First-principles data

Calculations on aqueous Si-Ge scission with HF2⁻ as the etching species (Si(GeH3)F2-GeH3 cluster for SiGe) (3 additional explicit water molecules, 1 M etchant, associative mechanism) with ωB97M-V/SMD//B3LYP-D4 (remark: this method missed its lab check; B3LYP-D4 and ωB97M-V disagree, so the saddle may be misplaced; ωB97M-V's barriers for Ge and SiGe are far above those from measured etch rates) yield a gas-phase electronic component of the free-energy barrier at 25 °C of -49.5 kJ mol⁻¹, a solvation contribution to the Gibbs free energy of activation (implicit solvent, 25 °C) of 11.5 kJ mol⁻¹, a zero-point component ΔE_ZPE of the Gibbs activation energy at 25 °C of 10.5 kJ mol⁻¹, a thermal enthalpy term in the activation free energy at 25 °C of -2.8 kJ mol⁻¹ and an entropic contribution (−TΔS‡) to the Gibbs free energy of activation at 25 °C of 63.2 kJ mol⁻¹.
Calculations on the aqueous oxidation of the Si-Si bond of Si(OSiH3)(SiH3)2-SiH3 (a cluster model of silicon under its native oxide) by H2O2 (3 further explicit waters, etchant at 1 mol/L, multistep oxidation) with ωB97M-V/SMD//B3LYP-D4 (remark: this method missed its lab check) yield a gas-phase electronic component of the free-energy barrier at 25 °C of 56.3 kJ mol⁻¹, a solvation contribution to the Gibbs free energy of activation (implicit solvent, 25 °C) of -5.6 kJ mol⁻¹, a zero-point component ΔE_ZPE of the Gibbs activation energy at 25 °C of 0.7 kJ mol⁻¹, a thermal enthalpy term in the activation free energy at 25 °C of -4.1 kJ mol⁻¹ and an entropic contribution (−TΔS‡) to the Gibbs free energy of activation at 25 °C of 62.7 kJ mol⁻¹.